{"compound": "TiSi2", "space_group": "Fddd", "system": "F_i defect, another low site, F next to 2 Si and 1 Ti, host Si displaced off the lattice sites, 1.14 Å from the nearest ideal Si site", "method": "DFT (r2SCAN)", "Bader charge of F [e]": -0.98, "Bader volume of F [Å³]": 9.2}